Calculated properties

RbKNaSb (F4̄3m)
functional: DFT (PBEsol)
lowest optical phonon frequency at Γ (imaginary shown as negative): 64.70 1/cm
birefringence (ne − no): 0.000

YAgAs (P-6m2), on the lattice of YPdAs
functional: r2SCAN meta-GGA
electronic DOS in a window of about ±0.2 eV centered on the Fermi energy: 0.500 states/eV per atom
Fermi-surface average of vF: 4.676 10⁵ m/s
intraband plasma frequency ωp (isotropic average): 4.017 eV
ħω_p,ab: 4.011 eV
free-carrier plasma energy in the c direction: 4.030 eV
product of resistivity and electron mean free path, averaged over directions: 15.34 10⁻¹⁶ Ω m²